First-principles data

| Crystal | Space group | System | Method | Result |
|---|---|---|---|---|
| Sr2CoPd3Ge4 | P-4m2 | - | DFT (LDA) | magnetization M 0.1 μ_B/atom |
| vacancy-ordered double perovskite Rb2SeBr6 | - | -1.2% [111] uniaxial strain | DFT-HSE06 | lattice parameter along the a axis 10.72 angstrom; ρ_calc 3.931 g/cm³; average distance from each atom to its closest neighbor 2.832 angstrom; min. Rb–1NN distance 3.770 angstrom; d_max from Rb to its first coordination shell 3.810 angstrom; average transverse strain 0.257 % |